First-principles data

triclinic IrTe2 (P-1), r2SCAN structure, axes a < b < c; r2SCAN with spin–orbit coupling + Boltzmann transport with a constant mean free path (remark: the same calculation in r2SCAN missed its lab check; without dispersion, so weakly bound layers or chains may lie too far apart; the mean Hall coefficient's sign depends on the scattering that is assumed; so anisotropic that a polycrystal's value can lie far from the mean); apparent carrier density from the size of the mean Hall coefficient at 295 K: 1.45 ×10²² cm⁻³; Hall mobility at 295 K per nm of mean free path: 1.37 cm²/(V s)
TiRuGe (Ima2), r2SCAN structure, axes c < a < b; r2SCAN + Boltzmann transport with a constant mean free path (remark: this method missed its lab check; the bands' parts of the mean Hall coefficient nearly cancel, so unequal scattering could change even its sign; so anisotropic that a polycrystal's value can lie far from the mean); apparent carrier density from the size of the mean Hall coefficient at 295 K: 4.62 ×10²² cm⁻³; Hall mobility at 295 K per nm of mean free path: 0.317 cm²/(V s)